Calculated properties

formula, space group, case, functional, result, experiment
L12 LaSn₃, -, "+2.25% uniaxial strain along [001], other dimensions held", PET-MAD-S 1.6 (machine-learned potential), "energy relative to the unstrained cell 2.927 meV/atom; uniaxial stress, positive in tension 1.432 GPa", -
SrAl2B2S7, R32, -, PW91, energy of formation -0.9 eV per atom, -
I4 In1 Na1, -, 2D sheet, PBEsol, ionization potential 6.3 eV, -
Al1 In1 O3, #155, -, MACE-MPA-0+D3(BJ) (machine-learned potential), volume 11 Å³ per atom, -
Nb1 S4 Se4 W3, #156, -, GFN1-xTB (tight binding), density of states within about 0.4 eV of the Fermi level 0.285 states/eV per atom; shear modulus (Hill average) 29.56 GPa; Young's modulus (Hill average) 75.68 GPa; elastic constant C11 172.0 GPa; elastic constant C12 30.46 GPa; elastic constant C13 13.25 GPa, -
Fe1 Ir1 Pt2, #225, -, SevenNet-0 (machine-learned potential), elastic constant C11 210.0 GPa; elastic constant C12 281.4 GPa; elastic constant C44 101.6 GPa, -
ordered Ge₁.₅Si₁.₅N₄, #166, -, PBEsol, energy of formation -0.7 eV per atom, -
C1 Ge5 Si2, #156, "+1% biaxial strain in the (0001) plane, other dimensions held", LDA, "density of states within about 0.2 eV of the Fermi level 0.079 states/eV per atom; energy relative to the unstrained cell 2.313 meV/atom; mean in-plane stress, positive in tension 2.091 GPa", -
MoP, P-6m2, -3% uniaxial strain along [11-20], LDA, "density of states within about 0.2 eV of the Fermi level 0.362 states/eV per atom; mean Fermi velocity 6.592 10⁵ m/s; energy relative to the unstrained cell 12.53 meV/atom; uniaxial stress, positive in tension -9.759 GPa", -
ordered Ba₀.₅Sr₀.₅TiO₃, #99, +1.6% uniaxial strain along [110], revPBE, mean electron mass 0.59 electron masses, -
WC-type NbN, P-6m2, -, TPSS, theoretical band gap 0.0 eV, "NbN (phase not stated): band gap 0 eV (a metal, no gap)"
Gd6 Mg1 S14 Si2, #143, -, PBE+U, volume 22 Å³ per atom, -
Pb3 S1 Te2, #139, -, PBE, theoretical smallest direct gap 0.202 eV, -
Mo1 S6 W2, -, "2D sheet, +1% biaxial strain in its plane", HSE06, electron affinity 3.9 eV, -
Co8 Ta1 Ti2 W1, #160, +1% biaxial strain in the (0001) plane, SevenNet-0 (machine-learned potential), volume 12 Å³ per atom, -
Ba2 O6 Ta1 Y1, #225, +1% uniaxial strain along [110], PET-OMat-S (machine-learned potential), volume 16 Å³ per atom, -